We ran G0W0 from r2SCAN, plus r2SCAN's shift by spin-orbit coupling on Na$_2$In$_2$GeSe$_6$ in Cc, monoclinic (using the r2SCAN-rVV10 relaxed structure) and found that its calculated E$_g$ is 2.94 eV. Measurements on it find a band gap of 2.47 eV (monoclinic).